Calculated properties

Task: estimate the r2SCAN result for CuMgS2O8 (No. 14).
Answer: specific isochoric heat capacity cv at T = 298 K 0.683 J/(g K)

Q: What does r2SCAN give for YAsO3 (R3m)?
A: The specific isochoric heat capacity cv at T = 298 K is 0.461 J/(g K).